crystal & space group & case & functional & remark & result & experiment \\
\hline
Ni$_3$RuSi$_4$ & R3 & neutral Ni on the Ru site, 32-atom supercell & HSE06 & - & average DOS within approximately ±0.4 eV of the Fermi level 0.208 states/eV per atom & - \\
D022 VPd3 & I4/mmm & Ta substituting for V, 1 in 8 & PBEsol+DMFT & - & largest paramagnetic-state d-shell local moment at long times 1.246 μB; maximum equal-time d-shell moment 2.276 μB & - \\
Zn$_2$SiO$_4$ phase II & - & B atom occupying a Zn lattice site, sublattice concentration 1/12 & r2SCAN & - & calculated maximum gap around the Fermi energy 3.208 eV; calculated occupied-unoccupied gap 0.000 eV & undoped Zn2SiO4 (willemite, R-3): band gap = 5.4 eV \\
Al$_4$Co$_3$ & R$\bar{3}$m & (10$\bar{1}$1) slab, film thickness 3.4 Å & HSE06 & doubtful & workfunction 3.85 eV & - \\
Al$_2$NiSr & Cmcm & - & PBEsol & - & average DOS within approximately ±0.4 eV of the Fermi level 0.515 states/eV per atom & - \\
Y5RhAu4 & P4/mmm & neutral Y vacancy (site 2 of 3), 40-atom cell & HISS & - & average DOS within approximately ±0.4 eV of the Fermi level 0.505 states/eV per atom & - \\
TlHF$_2$ & I4/mcm & (100) slab, film thickness 11.7 Å & PBEsol & - & calculated minimum vertical band gap 3.507 eV & - \\
Sr5Ga2 & C2/c & (100) surface, 9.0 Å film & PBEsol & - & average DOS within approximately ±0.2 eV of the Fermi level 1.124 states/eV per atom & - \\
Sn$_2$Au$_3$Pd$_2$ & C2/m & (010) slab, film thickness 8.7 Å & HSE06 & - & calculated band gap E$_g$ 0.00 eV & - \\
Ta5Al3 & Cmmm & In substituting for Al (next to 4 Al and 8 Ta), 1 in 12 & r²SCAN+rVV10 & - & average DOS within approximately ±0.4 eV of the Fermi level 0.552 states/eV per atom & - \\
MnTi$_2$Ba$_3$O$_9$ & P$\bar{3}$m1 & neutral Ba vacancy (site 2 of 2), 30-atom supercell & PBEsol & - & cell spin magnetic moment 4 μB; maximum spin magnetic moment on a single atom 1.819 μB & - \\
PdRbCsSe$_2$ & Imm2 & (010) slab, film thickness 19.0 Å & HSE06 & - & ionization energy 4.49 eV & - \\